Computed values

1. polar orthorhombic (Pca21) ZrO2 with Sr on 3.12% of the cation sites and Nb on 6.25% of the cation sites, stress-free, one quasi-random Zr29Nb2SrO64 cell: r²SCAN one third of the trace of the static dielectric tensor at fixed strain 27.4, static relative permittivity ε_r along the long axis a at constant strain 23.0, static dielectric constant along b at fixed strain 30.1, ε_33^S (static, polar axis c) 29.1
2. Mn/Cu(100) (single adatom, 3% biaxial tensile strain): PBEsol (remark: not checked against measurements) minimum activation energy for surface diffusion by hopping 0.567 eV, activation energy for adatom exchange with a surface atom 0.574 eV